Task: estimate the r²SCAN result for the 197Au Mössbauer spectrum of AuZr2O2 (space group I4/mmm).
Answer: Mössbauer quadrupole splitting of gold 4.59 mm/s, Au-site Vzz 43.3 ×10²¹ V/m² and gold electric field gradient (EFG) asymmetry parameter 0.00

Q: What does r2SCAN+rVV10 shifted to the HSE06 gap give for RbTiSe3 (space group #2)?
A: The α_dir(589 nm) is 11 per μm.

Q: What does r2SCAN+rVV10 give for Ag2Ga2Te3Se (space group C2)?
A: The rms atomic displacement of silver per Cartesian direction at 0 K is 0.054 Å, the rms atomic displacement of gallium per Cartesian direction at 0 K is 0.046 Å, the rms atomic displacement of tellurium per Cartesian direction at 0 K is 0.042 Å and the rms atomic displacement of selenium per Cartesian direction at 0 K is 0.046 Å.

Task: estimate the r2SCAN with HSE06 band edges result for tungsten at the tantalum position in M'-type yttrium tantalate.
Answer: (1+/0) CTL above the VBM 3.96 eV, donor ionization energy (1+/0) 1.71 eV, acceptor ionization energy (0/1-) 4.80 eV, (0/1-) CTL below the CBM 0.87 eV, (1-/3-) CTL above the VBM 5.53 eV and (1-/3-) CTL below the CBM 0.15 eV

Q: What does r2SCAN+SOC give for Mn3FeSi4 (space group #146)?
A: The MAE per unit volume is 0.35 MJ/m³ and the magnetic anisotropy field HK is 0.97 T.

Q: What does r2SCAN+rVV10 with HSE06 band edges give for a film of InSb (111)A (F-43m) on SiS2 (100) (Ibam)?
A: The valence-band offset (InSb minus SiS2) is 2.71 eV and the conduction-band offset (InSb minus SiS2) is -1.09 eV.

Q: What does r2SCAN+SOC give for CoNiIr (space group Cmcm)?
A: The Co orbital magnetic moment (spin quantization axis along a) is 0.082 μ_B, the Ir orbital magnetic moment (spin quantization axis along a) is 0.088 μ_B and the orbital magnetic moment of iridium with spins along the b axis is 0.106 μ_B.

Q: What does r2SCAN+rVV10 with HSE06 band edges give for a film of PbTe (100) (Fm-3m) on CdSe (11-20) (P6_3mc) (remark: this method missed its lab check)?
A: The conduction-band offset (PbTe minus CdSe) is -0.23 eV.